Calculated properties

| Compound | Space group | Case | Theory | Result |
|---|---|---|---|---|
| ZrSSe | P3m1 | - | DFT (LDA) | atomic volume 22 Å³ per atom |
| titanite (calcium titanosilicate) | C2/c | - | DFT-PBEsol | d_min(O–first shell) 1.650 angstrom; maximum first-shell bond length around oxygen 1.866 angstrom |
| Al9CuAgIr | P4mm | biaxial ε∥ = +1.5%, (001) plane | DFT-PBEsol | atomic volume 15 Å³ per atom |
| Al3As2Sb | P3m1 | - | HSE06@PBE | calculated min. direct gap 1.386 eV |
| ordered HfSnS3.5Te0.5 | Cm | - | DFT-PBEsol | calculated bandgap 0.0 eV |
| bismuth antimonate (BiSbO4) | P21/c | biaxial ε∥ = -3%, (001) plane | DFT-PBEsol | maximum first-shell bond length around oxygen 2.038 angstrom; out-of-plane strain ε⊥ for the (001) orientation 4.026 % |
| Mo3TaAs4 | P-6m2 | - | MS2 | DOS within ~0.2 eV of EF 0.369 states/eV per atom |
| aluminium antimonide (AlSb) | Cmcm | - | PET-OMat-S (machine-learned potential) | softest optical mode frequency at q = 0 (negative if unstable) 43.59 cm^-1 |
| Ga5N2As3 | C2 | biaxial ε∥ = -2%, (100) plane | DFT-PBEsol | maximum first-shell bond length around nitrogen 2.023 angstrom; out-of-plane strain ε⊥ for the (100) orientation 1.720 % |
| HgZnSe2 | P3m1 | - | RPBE | softest optical mode frequency at q = 0 (negative if unstable) 34.92 cm^-1 |
| InGaN2 | P-4m2 | - | DFT-PBE | atomic volume 14 Å³ per atom |
| lead monosulfide (PbS) | - | free-standing 2D crystal | HSE06@PBE | conduction band minimum below the vacuum level 2.6 eV |
| AlNaAsI | Fmmm | biaxial ε∥ = -0.5%, (010) plane | DFT-PBE | atomic volume 28 Å³ per atom |
| ordered CsGeCl1.5Br1.5 | Cm | - | DFT-PBEsol | hole effective mass mh* harmonically averaged over directions 0.082 m_e; polycrystalline shear modulus in the Voigt-Reuss-Hill approximation 9.83 GPa; Young's modulus E in the Hill approximation 24.41 GPa; Hill-averaged Poisson ratio 0.241; longitudinal sound speed in the polycrystalline material 2.707 km/s |
| In5NAs4 | I-4m2 | - | vdW-DF | atomic volume 28 Å³ per atom |
| CuCo | P63/mmc | - | WC | DOS within ~0.2 eV of EF 0.946 states/eV per atom; average band velocity magnitude at EF 3.317 10⁵ m/s; spin polarization ratio near the Fermi energy -63.47 %; maximum spin magnetic moment on a single atom 1.605 μ_B |